DFT results

## tetragonal SrCuGa6 [#123], neutral Sr vacancy (V_Sr), 32 atoms/cell
HSE06 results
density of states within about 0.4 eV of the Fermi level: 0.205 states/eV per atom

## tetragonal MoRu4Al3 [#139], neutral Mo vacancy (V_Mo), 32 atoms/cell
v2-sregTM results
remark: doubtful
density of states within about 0.4 eV of the Fermi level: 0.648 states/eV per atom

## cubic YB6 [#221]
PBEsol+SOC results
density of states within about 0.4 eV of the Fermi level: 0.119 states/eV per atom

## A15 Mo3Ge [#223], Co on the Ge site (Co_Ge), substituted fraction x = 1/8
r2SCAN results
density of states within about 0.4 eV of the Fermi level: 0.552 states/eV per atom